Simulation summary

Within r²SCAN+rVV10, cubic C (100)/Cu2ZnGeSe4 (001) is found to have an interface dipole (ID) of 0.26 eV.

Within r2SCAN meta-GGA, MoNi2Ir (I-4m2) is found to have an absolute value of eQV_zz/h at the iridium nucleus of 91.4 MHz and a highest zero-field quadrupole resonance frequency of the Ir nuclei of 45.7 MHz.